According to DD-PBE0 on HSE06 geometries, the Hg<sub>Si</sub> defect in 4H-SiC (space group P6<sub>3</sub>mc) (4H polytype, charge +1, spin 3/2, on the hexagonal site of Si, about C3v symmetry, nucleus: C with 4 Si at 1.88 to 1.89 Å, 2.88 Å from the atom with the most spin, mean of 6 alike) has an isotropic ¹³C hyperfine coupling a of 3.39 MHz, an axial ¹³C hyperfine coupling b (A∥ = a + 2b) of 1.60 MHz and a net spin on the atom (in its Voronoi cell) of 0.043 electrons.

According to PBEsol on HSE06 geometries, the Sb<sub>C</sub> defect in C (space group Fd-3m) (charge 0, spin 1/2, about C3v symmetry, nucleus: C with 3 C at 1.51 Å and 1 Sb at 1.89 Å, 1.89 Å from the atom with the most spin) (remark: the cell is far too small for this state) has an isotropic ¹³C hyperfine coupling a of 40.3 MHz, an axial ¹³C hyperfine coupling b (A∥ = a + 2b) of 0.72 MHz and a net spin on the atom (in its Voronoi cell) of 0.014 electrons.